DFT results

1. electron-induced heterolysis ZrF2(OH)2 → ZrF2(OH)⁺ + OH⁻ in the gas phase: B2GP-PLYP-D3(BJ)//ωB97X-D3(BJ) (remark: not checked against measurements) thermochemical threshold energy at 0 K 11.12 eV
2. gas-phase dissociative ionization e⁻ + SiPh(OMe) → Si(OMe) + Ph⁺ + 2 e⁻: PBE0-D3(BJ)//ωB97X-D3(BJ) (remark: not checked against measurements) thermochemical threshold energy at 0 K 11.82 eV